Simulation summary

* the reaction CH2CN* → CHCN* + H* on Mo(110): r2SCAN+rVV10//rev-vdW-DF2 (remark: the same calculation in rev-vdW-DF2 missed its lab check) activation barrier relative to the adsorbed reactant 0.67 eV
* dissociation of adsorbed CH3CH2CH2C into adsorbed CH3CH2CHC and H on Pt(111): RPBE//rev-vdW-DF2 activation barrier relative to the adsorbed reactant 1.11 eV
* Si(CH3)2(a) → SiCH3(a) + CH3(a) on the cobalt (0001) surface: r2SCAN+rVV10//rev-vdW-DF2 (remark: the same calculation in rev-vdW-DF2 missed its lab check) activation barrier relative to the adsorbed reactant 0.66 eV
* HfN(100) surface step NHN(a) → NH(a) + N(a) (Hf/N-terminated face): r2SCAN+rVV10//rev-vdW-DF2 (remark: the same calculation in rev-vdW-DF2 missed its lab check; the program warned about an electronic state; only an estimate, as no saddle converged) activation barrier relative to the adsorbed reactant 1.09 eV
* Ti(NH2)Br2(a) → TiBr2(a) + NH2(a), TiN(100), N/Ti termination: RPBE//rev-vdW-DF2 activation barrier relative to the adsorbed reactant 1.34 eV
* dissociation of adsorbed CH2N into adsorbed CH2 and N on Ir(111): r2SCAN+rVV10//rev-vdW-DF2 (remark: the same calculation in rev-vdW-DF2 missed its lab check) activation barrier relative to the adsorbed reactant 1.73 eV
* surface reaction MoN(CO)(ads) → MoN(ads) + CO(ads) on Mo/N-terminated β-Mo2N(001): rev-vdW-DF2 (remark: this method missed its lab check; the saddle is mainly another motion than the bond's breaking) activation barrier relative to the adsorbed reactant 0.24 eV
* the reaction PF3* → PF2* + F* on Rh(211): rev-vdW-DF2 (remark: this method missed its lab check) activation barrier relative to the adsorbed reactant 0.64 eV, ETS − E(gas-phase reactant) -1.21 eV
* reaction Sc(cyclo[CCHCHCHCH])* → Sc* + cyclo[CCHCHCHCH]* on Al/Sc-terminated Al3Sc(111) precovered with 10.3 N per nm², A = 1.16 nm²: RPBE//rev-vdW-DF2 (remark: the surface itself rearranges; the layer rearranges into a higher form than its reference, and a lower one may exist; the barrier may be far too high, as the path may not begin at the reactant's lowest pose; the saddle has no imaginary mode on a rigid slab; may include a further rebuilding of the surface) activation barrier relative to the adsorbed reactant 1.39 eV
* SiFI3(ads) → SiFI2(ads) + I(ads) on Ni-terminated δ-Ni2Si(100) (axes b < a < c): rev-vdW-DF2 (remark: this method missed its lab check) activation barrier relative to the adsorbed reactant 0.12 eV, ETS − E(gas-phase reactant) -1.67 eV
* dissociation of adsorbed WOF2 into adsorbed WOF and F on W(110): r2SCAN+rVV10//rev-vdW-DF2 (remark: the same calculation in rev-vdW-DF2 missed its lab check) activation barrier relative to the adsorbed reactant 0.19 eV, ETS − E(gas-phase reactant) -4.88 eV
* reaction AlH(Cp)* → AlH* + (Cp)* on Al-terminated θ-CuAl2(001): RPBE//rev-vdW-DF2 activation barrier relative to the adsorbed reactant 0.56 eV
* the reaction CH2CC* → CHCC* + H* on Si-terminated Mo5Si3(110): RPBE//rev-vdW-DF2 activation barrier relative to the adsorbed reactant 0.98 eV
* CHOH(a) → CH(a) + OH(a), IrAl(110), Al/Ir termination: optB88-vdW//rev-vdW-DF2 (remark: the same calculation in rev-vdW-DF2 missed its lab check) activation barrier relative to the adsorbed reactant 0.40 eV
* elementary step Al(Me-AMD)I* → Al(Me-AMD)* + I* over the Al–Rh-terminated (110) surface of RhAl, Me-amd: N,N'-dimethylacetamidinate: optB88-vdW//rev-vdW-DF2 (remark: the same calculation in rev-vdW-DF2 missed its lab check; a pose with a barely broken bond is lower) activation barrier relative to the adsorbed reactant 0.03 eV
* H loss from cyclo[CH(SiH3)CHCHCHCH]* to the surface, giving cyclo[CH(SiH2)CHCHCHCH]* + H*, on Co/Si-terminated CoSi2(110): r2SCAN+rVV10//rev-vdW-DF2 (remark: the same calculation in rev-vdW-DF2 missed its lab check; it probably has a faster way to split; DFT didn't follow the whole path) activation barrier relative to the adsorbed reactant 0.21 eV, ETS − E(gas-phase reactant) -1.49 eV